[HSE06] substitutional zinc defect (Zn_In) near the interface of bixbyite In2O3(001) capped with amorphous Al2O3, 3.9 Å from interface 1, on the bixbyite In2O3 side (remark: one site in one model; a metastable level; involves a charge at which the stack's own anions bond to each other; this method missed its lab check): position of the +1/0 defect level above the bixbyite In2O3 valence band maximum = 0.98 eV